We ran r2SCAN on Ta2W3Re2Ni2 (space group I4/mmm) and found that its formation energy with respect to competing phases is 58 meV atom⁻¹.

We ran HSEsol on Li4TiS4 (space group P-43m) and found that its formation energy with respect to competing phases is 91 meV atom⁻¹.